PBE gives In3GaAl4O12 (R3) (at 5 GPa) an average electron effective mass of 0.31 m₀.
PBEsol predicts that Mg4AsBr5 (P-62m) has an average electron effective mass of 0.24 m₀.